Simulation summary

Crystal & Symmetry & Case & Theory & Remark & ω_max(Γ) [cm-1] & observed \\
\hline
In₂GeS & R-3m & in the unit cell of In₂SiS & PET-MAD-S 1.6 (machine-learned potential) & without LO-TO splitting & 181 & - \\
Mg₅GaSn & P4/mmm & - & PBEsol & without LO-TO splitting & 268 & - \\
TaWRu₄Pt₂ & C2/m & - & PBEsol & without LO-TO splitting & 256 & - \\
Ta₂Mo₂CN & Pm & - & PET-OMAD-S (machine-learned potential) & without LO-TO splitting & 700 & - \\
Cd₆HgS₆Se & R3m & - & PBEsol & without LO-TO splitting & 293 & - \\
ZrPdIn & P6₃/mmc & - & HSE12s & without LO-TO splitting & 247 & - \\
InAl2N3 & Cc & - & PBEsol & without LO-TO splitting & 721 & - \\
rhombohedral indium monoselenide & - & shear strain of +1.12% between the [1-100] and [11-20] directions & r2SCAN+D3(BJ) & without LO-TO splitting & 228 & unstrained InSe (γ (3R), R3m): highest zone-centre phonon = 225 cm⁻¹ (single crystal, A1 nonpolar mode, Raman scattering) \\
NbWGe₂Si₂ & C2/m & - & PBEsol & without LO-TO splitting & 349 & - \\
AlBiO3 & C2/m & +2% biaxial strain in the (001) plane & PBEsol & without LO-TO splitting & 631 & - \\
In₃Al₃P₂Sb₄ & P3m1 & in the unit cell of Ga₃Al₃P₂Sb₄ & MACE-MPA-0 (machine-learned potential) & without LO-TO splitting & 438 & - \\
CdSnSiO₅ & C2/c & under an applied pressure of 8 GPa & PBEsol & without LO-TO splitting & 967 & - \\
Ir₂SnPb₃ & Pn-3m & shear strain of +1.5% between the [001] and [110] directions & PBEsol & doubtful: the k-mesh, or the interpolation on it, may be too coarse; without LO-TO splitting & 141 & - \\
Sr₂SnO₄ (strontium orthostannate) & P2₁/m & in the unit cell of Sr₂GeO₄ & PBEsol & without LO-TO splitting & 758 & - \\
RbMgAuS₂ & Cmme & - & HSE06 & without LO-TO splitting & 371 & - \\
YPt2Ga3 & P6/mmm & - & PBEsol & without LO-TO splitting & 283 & - \\
CaV2O4 & Fd-3m & - & r2SCAN & doubtful: the run may have ended in a false, metastable or unconverged electronic or spin state; without LO-TO splitting & 679 & - \\
ordered Ba₀.₂₅Ca₀.₇₅Te & P4/mmm & under an applied pressure of 2 GPa & PBEsol & without LO-TO splitting & 214 & - \\
K₂VI₃F & Immm & - & r2SCAN & without LO-TO splitting & 334 & - \\
Mg₆TiO₈ & Fm-3m & - & PBEsol & without LO-TO splitting & 650 & - \\
ScCoPdIn & F-43m & - & MACE-MPA-0 (machine-learned potential) & without LO-TO splitting & 195 & - \\
Sn5GeSi4C2 & Cm & +1% biaxial strain in the (001) plane & r2SCAN & without LO-TO splitting & 773 & - \\
ordered Cs₀.₅K₀.₅HBr₂ & I422 & in the unit cell of CsKH₂Cl₄ & LDA & without LO-TO splitting & 1296 & - \\
K₂AgIrCl₆ & P-3m1 & +1% [1-100] uniaxial strain, lateral dimensions fixed & HSE06 & without LO-TO splitting & 322 & - \\
Hg2MgZn3S6 & Cm & +2.25% shear strain between [001] and [010] & PET-OMat-S (machine-learned potential) & without LO-TO splitting & 342 & - \\
ordered TaMoGe₀.₅Si₀.₅ & P4mm & - & HSE06 & without LO-TO splitting & 408 & - \\
AgIn₃P₂Se₂ & P-4m2 & - & MACE-MPA-0 (machine-learned potential) & without LO-TO splitting & 312 & - \\
SrZnO₂ (strontium zinc oxide) & Cmcm & - & MACE-MPA-0 (machine-learned potential) & without LO-TO splitting & 573 & - \\
Au₄AgSn₃ & Pmm2 & uniaxial strain ∥ [001]: +1% & PET-OMat-S (machine-learned potential) & without LO-TO splitting & 166 & - \\
Hf₂SnS₂Se₄ & P3m1 & uniaxial strain ∥ [11-20]: +1% & rVV10 & without LO-TO splitting & 304 & - \\
HfCoZn & Cmcm & +1.5% uniaxial strain along [100] & PBEsol & without LO-TO splitting & 267 & - \\
Pt5Rh & P4/mmm & - & PBEsol & without LO-TO splitting & 215 & - \\